Computed values

HSE06 run on complex of Ta_Mo and a nearby H adatom in unsupported monolayer 2H-MoS2 (remark: the same atoms are lower as another defect; not checked against measurements) finished: formation energy when neutral (from bcc Ta, H2 gas and bcc Mo) = -0.32 eV
rev-vdW-DF2 run on Ge on W's site in free-standing monolayer 2H-WSe2 (remark: a lower bound, as the guest's own compounds aren't counted; not checked against measurements) finished: neutral-state formation energy, W-rich, relative to Ge in the cubic diamond structure (Fd-3m) = 4.02 eV, neutral-state formation energy, Se-rich, relative to Ge in the cubic diamond structure (Fd-3m) = 2.54 eV
HSE06 run on C_S defect in freestanding single-layer 2H-WS2 at +4% biaxial strain (remark: a lower bound, as the guest's own compounds aren't counted; not checked against measurements) finished: neutral-defect formation energy (tungsten-rich, C from graphite) = 2.61 eV, neutral-defect formation energy (sulfur-rich, C from graphite) = 3.90 eV
rev-vdW-DF2 run on Ti_B defect in a freestanding h-BN monolayer (remark: depends on the cell's size; not checked against measurements) finished: formation energy when neutral (from hcp Ti and α-B) = 3.58 eV